Simulation summary

Q: What does DFT-r2SCAN give for B substituting for Si (site 4 of 5) in SnGe2Si5 (P1) (1 in 30)?
A: The lattice parameter along the a axis is 3.957 Å, the b-axis length is 6.863 Å, the c-axis length is 6.877 Å, the mean distance between the dopant and its 4 nearest neighbours is 2.151 Å and the lattice volume change on a per-atom basis is -1.828 %.

Task: estimate the MACE-MPA-0 (machine-learned potential) result for Co$_3$Fe$_5$Pd$_2$ (C2/m, monoclinic).
Answer: Debye temperature from elastic wave velocities 328.3 K

Task: estimate the HSE12s result for GaInSrZn$_2$ (1 0 0) (I4mm, tetragonal) (thickness t = 4.4 Å).
Answer: electronic density of states near the Fermi level (within about 0.2 eV) 0.530 states/eV per atom

Task: estimate the HISS+SOC result for BiSbSe$_2$Te (P2$_1$/m, monoclinic).
Answer: calculated band gap E$_g$ 0.59 eV
In the lab, BiSbSe2Te (phase not stated) shows a band gap of 0.3 eV (single crystal, approximate, bulk gap of topological insulator).

Task: estimate the DFT-HSE06 result for a film with its surfaces parallel to the (100) planes of Au$_3$CuIn (thickness ≈ 8 Å, indices referred to the ordered cell, Sn substituted for the outermost In).
Answer: E$_{vac}$ − E$_F$ 4.55 eV

Task: estimate the HSE06@PBE result for an atomically thin sheet of SSeSn.
Answer: IP 6.66 eV

Task: estimate the DFT-HSE06 result for the (100) surface of HfRuSi (Pnma) (9.5 Å film).
Answer: electronic density of states near the Fermi level (within about 0.2 eV) 0.475 states/eV per atom

Task: estimate the DFT-PBEsol result for neutral V$_{Bi}$ (10-fold site) in Bi$_3$Sr$_2$ (Pnna, orthorhombic) (in the bismuth-rich limit, using a cell of 40 atoms) (remark: doubtful).
Answer: formation enthalpy 1.17 eV

Q: What does DFT-PBEsol give for the (11-20) surface of In4GaAsSb4 (R3m) (9.0 Å film)?
A: The IP is 4.65 eV.

Task: estimate the SOGGA result for CrPd$_8$ (1 1 0) (I4/mmm, tetragonal) (thickness t = 11.6 Å) (remark: not the ground state; doubtful: it includes the strain energy of another functional's geometry).
Answer: surface energy σ 1.95 J m-2

Task: estimate the DFT-r2SCAN result for MgS$_8$V$_4$ (0 0 1) (F$\bar{4}$3m, cubic) (thickness t = 9.7 Å).
Answer: surface energy σ 0.32 J m-2

Q: What does DFT-r2SCAN give for O$_{S}$ in In$_2$Pd$_3$S$_2$ (R$\bar{3}$m, rhombohedral) (1/8 substitution)?
A: The substitution energy E$_{sub}$ is 0.01 eV.

Task: estimate the HISS result for Cd$_5$O$_6$Zn (0 1 0) (C2/m, monoclinic) (thickness t = 4.9 Å).
Answer: calculated lowest direct bandgap 0.804 eV

Task: estimate the DFT-r2SCAN result for F$_6$InMoZn (11$\bar{2}$0) (P312, trigonal) (thickness t = 11.0 Å).
Answer: IP 5.20 eV

Task: estimate the DFT-HSE06 result for a neutral Te vacancy (site 2 of 2) in Y8SiBi3Te4 (R-3m) (32-atom cell, from the pure elements) (remark: doubtful: it includes the strain energy of another functional's geometry).
Answer: formation enthalpy 4.11 eV

Q: What does PET-OMat-S (machine-learned potential) give for C$_4$Ge$_5$Si (Cm, monoclinic)?
A: The bulk modulus B is 139 GPa.

Q: What does vdW-DF-C09 give for Cu substituting for Sn in ilmenite-type ZnSnO3 (R-3) (1 in 8)?
A: The net spin magnetisation per cell is 1 μ_B and the highest spin magnetic moment among all atomic sites is 0.399 μ_B.

Task: estimate the DFT-PBEsol result for GaIrZn (P$\bar{6}$2m, hexagonal).
Answer: lowest optical phonon frequency at Γ (imaginary shown as negative) 63.80 cm⁻¹

Task: estimate the WC result for C$_2$NTaTi$_2$ (P$\bar{3}$m1, trigonal) (remark: doubtful: it includes the strain energy of another functional's geometry).
Answer: E$_f$ -1.33 eV/atom

Task: estimate the HSE12s result for the (11-20) surface of RbKAg2Te2 (P-3m1) (7.1 Å film).
Answer: IP 4.95 eV

Q: What does r2SCAN+SOC give for BiF$_6$Rb (11$\bar{2}$0) (R$\bar{3}$, rhombohedral) (thickness t = 3.9 Å)?
A: The IP is 10.07 eV.

Q: What does DFT (LDA) give for neutral V$_{Ba}$ in BaI$_6$Pb$_2$ (R$\bar{3}$m, rhombohedral) (cell size N$_{atoms}$ = 36)?
A: The calculated maximum gap around the Fermi energy is 1.770 eV and the calculated energy gap between occupied and unoccupied states is 0.000 eV.

Task: estimate the DFT-HSE06 result for AlIrMn$_2$ (1 1 0) (F$\bar{4}$3m, cubic) (thickness t = 6.2 Å).
Answer: calculated band gap E$_g$ 0.00 eV

Q: What does MACE-MPA-0 (machine-learned potential) give for neutral S$_{Ga}$ (next to 1 Ga, 2 S and 1 Se) in a sheet of Ga$_2$SSe (relative to the pure elements, supercell of 32 atoms)?
A: The formation enthalpy is 2.60 eV.

Task: estimate the TASK result for PdTe$_4$Y$_5$ (I4/m, tetragonal).
Answer: electronic density of states near the Fermi level (within about 0.2 eV) 0.669 states/eV per atom

Q: What does PET-OMat-S (machine-learned potential) give for Sc6C2Bi3 (I4/mmm)?
A: The bulk modulus B is 70 GPa.

Task: estimate the HSE06+D3(BJ) result for a sheet of Hf2VTe6 (C2/m) (2 layers) (remark: doubtful).
Answer: electronic density of states near the Fermi level (within about 0.2 eV) 0.165 states/eV per atom

Q: What does DFT-PBEsol give for Ag substituting for Au (site 1 of 3) in Ca3Au4 (R-3) (1 in 16)?
A: The electronic density of states near the Fermi level (within about 0.4 eV) is 0.433 states/eV per atom.

Task: estimate the PBEsol+DMFT result for Pd$_{Al}$ in B20 AlPt (P2$_1$3, cubic) (1/16 substitution).
Answer: max. long-lived d moment (PM state) 0.036 μ_B and maximum instantaneous local moment of a d shell 0.736 μ_B

Task: estimate the DFT-r2SCAN result for Mo$_{Ge}$ in Fe$_{13}$Ge$_3$ (Pm$\bar{3}$m, cubic) (1/6 substitution) (remark: doubtful).
Answer: electronic density of states near the Fermi level (within about 0.4 eV) 0.613 states/eV per atom, spin polarisation of the electronic states near the Fermi level -37.80 %, net spin magnetisation per cell 64.67 μ_B and highest spin magnetic moment among all atomic sites 2.885 μ_B

Q: What does DFT-HSE06 give for neutral Hf$_{Si}$ in HfO$_8$Si$_2$Sn (Cmmm, orthorhombic) (cell size N$_{atoms}$ = 24)?
A: The calculated maximum gap around the Fermi energy is 5.107 eV and the calculated energy gap between occupied and unoccupied states is 5.107 eV.

Task: estimate the MS2 result for neutral V$_{Sn}$ in GeSi$_2$Sn (I2$_1$2$_1$2$_1$, orthorhombic) (relative to the pure elements, supercell of 32 atoms) (remark: doubtful: it includes the strain energy of another functional's geometry).
Answer: formation enthalpy 3.53 eV